compound & space group & system & functional & remark & γ_surf [J/m²] \\
\hline
IrCuO4 & I41md, tetragonal & (110) facet, 4.4 Å thick film & MACE-MPA-0 (machine-learned potential) & - & 0.6 \\
YbPt3 & Pm-3m, cubic & (111) facet, 9.3 Å thick film & r2SCAN+rVV10 & doubtful: it includes the strain energy of another functional's geometry & 1.8 \\
ThRh2B2C & I4/mmm, tetragonal & (100) facet, 5.8 Å thick film & DFT-PBEsol & - & 2.5 \\
CoPd2 & C2/m, monoclinic & (100) facet, 4.8 Å thick film & DFT-r2SCAN & - & 1.8 \\
LaAu2 & Imma, orthorhombic & (110) facet, 7.8 Å thick film & DFT-PBEsol & - & 1.1 \\
Ta3W2Mo3 & Immm, orthorhombic & (100) facet, 6.4 Å thick film & DFT-PBEsol & doubtful: the cells may differ in a second way, such as a distortion that only some of them made, so their differences needn't come from the stated change & 3.9 \\
KRhTe2 & P-3m1 & (10-10) surface, 14.1 Å film & TM & doubtful: it includes the strain energy of another functional's geometry & 0.5 \\
CaPtSn & P-62m, hexagonal & (10-10) facet, 6.4 Å thick film & DFT-HSE06 & doubtful: it includes the strain energy of another functional's geometry & 0.9 \\
Ca2RhF8 & C2/m, monoclinic & (001) facet, 12.7 Å thick film & r2SCAN+D3(BJ) & - & 0.6 \\
Sr2NiCuP2 & P-6m2, hexagonal & (11-20) facet, 5.9 Å thick film & DFT-PBEsol & - & 1.2 \\
Cs5CuBi2 & R-3m, rhombohedral & (11-20) facet, 16.1 Å thick film & MACE-MPA-0 (machine-learned potential) & - & 0.2 \\
ZrZn3 & P63/mmc, hexagonal & (0001) facet, 8.6 Å thick film & WC & doubtful: it includes the strain energy of another functional's geometry & 1.6 \\
Sc3RhCo2Ge3 & Amm2, orthorhombic & (010) facet, 5.5 Å thick film & DFT-PBEsol & - & 2.2 \\
ordered NaIn0.5Ga0.5Se2 & I-4, tetragonal & (100) facet, 16.8 Å thick film & optB88-vdW & doubtful: it includes the strain energy of another functional's geometry & 0.5 \\
Cs2HgBr & Cmcm, orthorhombic & (001) facet, 10.3 Å thick film & DFT-r2SCAN & - & 0.2 \\
CuPtSb & Cmce, orthorhombic & (110) facet, 9.8 Å thick film & DFT-r2SCAN & - & 1.0 \\
Rh2Pt3 & I4/mmm & (001) surface, 9.7 Å film & PET-OMat-S (machine-learned potential) & - & 1.8 \\
Ba2OsH6 & Fm-3m, cubic & (111) facet, 18.4 Å thick film & DFT-PBEsol & - & 0.4 \\
Sr4Mg3Al & P4/mmm, tetragonal & (110) facet, 5.7 Å thick film & r2SCAN+rVV10 & doubtful: it includes the strain energy of another functional's geometry & 0.6 \\
TiNbSi4 & C2/m, monoclinic & (100) facet, 6.8 Å thick film & HSE12s & doubtful: it includes the strain energy of another functional's geometry & 1.7 \\
B4P2AsSb & R3m, rhombohedral & (11-20) facet, 8.4 Å thick film & r2SCAN+D4 & - & 1.5 \\
Ti2CoGa & P4/mmm, tetragonal & (110) facet, 9.8 Å thick film & DFT-r2SCAN & - & 1.8 \\
ScFeAl2 & P4/mmm, tetragonal & (110) facet, 4.1 Å thick film & rMS-RPBEl & doubtful: it includes the strain energy of another functional's geometry & 1.4 \\
NiAuSnSb & P3m1, trigonal & (11-20) facet, 8.2 Å thick film & DFT-r2SCAN & - & 0.9 \\